Calculated properties

1. fluorinated monoclinic HfO2(-111) surface (18.3 F/nm²), surface Hf atom (bonded to 6 F, and to N of the adsorbate; 0.2 Å below the adsorbate-free surface's top heavy atom) beside intact adsorbed HfCp(NMe2)3, coverage = 0.76/nm2: r2SCAN ΔSCF on r2SCAN+rVV10 geometries (remark: its lab check passed, but had no case like this; the surface is metastable, as it has a lower form; its calibration, in a metal, may not carry over; a bond of the surface opens; less sure, as electrons probably drifted into a level that the hole pulls down; less sure for a transition metal in a compound) binding energy E_b of the hafnium 4f7/2 level with respect to the vacuum level of the surface without adsorbates (calibrated to one measured line) 25.18 eV